{"compound": "Bi₂Mn₂Ca", "space_group": "No. 164", "method": "r2SCAN+rVV10", "magnetization M [μB per atom]": 0.0}
{"compound": "HfCs₂F₆", "space_group": "No. 164", "method": "HSE06", "computed smallest valence-to-conduction band separation at the same k-point [eV]": 9.59}
{"compound": "GdMgAg2", "space_group": "Fm-3m", "method": "the free ion's multiplets", "theoretical free-ion effective moment per f ion at 300 K [Bohr magnetons]": 7.9}
{"compound": "PdLaSi", "space_group": "No. 194", "method": "PBE", "magnetization M [μB per atom]": 0.0}